Calculated properties

[DFT (LDA)] IrCuAl in Imma (remark: doubtful: it includes the strain energy of another functional's geometry): ΔEf = -0.19 eV atom⁻¹
[r2SCAN+rVV10] trigonal C2PbTi in P3m1: ΔEf = 0.56 eV atom⁻¹